Calculated properties

Calculations on the (110) surface of Hf2Ni3Si4 (space group Cmce) (9.6 Å film) with PET-OMat-S (machine-learned potential) yield a specific surface energy of 1.85 J/m². With PBEsol, we obtain for fluorite-type NiSi2(111) surface (t_film = 12.4 Å) a specific surface energy of 1.20 J/m². Calculations on CaB6(110) surface (space group Pm-3m, cubic) (t_film = 14.6 Å) with r²SCAN yield a specific surface energy of 3.14 J/m². Calculations on chalcopyrite AgGaS2(110) surface (space group I-42d, tetragonal) (t_film = 14.0 Å) with PBE+D3(BJ) (remark: doubtful: it includes the strain energy of another functional's geometry) yield a specific surface energy of 0.65 J/m². With r²SCAN, we obtain for the (110) surface of KNaSe (space group F-43m) (7.7 Å film) a specific surface energy of 0.27 J/m². With PBEsol, we obtain for L12 Ag3In(111) surface (t_film = 7.2 Å) a specific surface energy of 0.85 J/m². With PET-OMat-S (machine-learned potential), we obtain for orthorhombic ZnSiN2(100) surface (t_film = 13.1 Å) a specific surface energy of 1.86 J/m². Calculations on the (100) surface of CaPd2P2 (space group I4/mmm) (4.1 Å film) with PBE (remark: doubtful: it includes the strain energy of another functional's geometry) yield a specific surface energy of 0.99 J/m². Calculations on In3Al2GaP3As3(010) surface (space group Cm, monoclinic) (t_film = 18.4 Å) with LDA (remark: doubtful: it includes the strain energy of another functional's geometry) yield a specific surface energy of 0.85 J/m². Calculations on OI-HfO2(001) surface (t_film = 15.1 Å) with PBE (remark: doubtful: it includes the strain energy of another functional's geometry) yield a specific surface energy of 1.68 J/m². Calculations on β-Co(111) surface (t_film = 8.0 Å) with PBE (remark: doubtful: it includes the strain energy of another functional's geometry) yield a specific surface energy of 2.04 J/m². In experiments on Co (Fm-3m), the mean surface energy is 1.95 J/m² (solid at melting point). Calculations on ordered ZnS0.5Te0.5(11-20) surface (space group P3m1, trigonal) (t_film = 6.1 Å) with r²SCAN+D3(BJ) (remark: doubtful: it includes the strain energy of another functional's geometry) yield a specific surface energy of 0.41 J/m².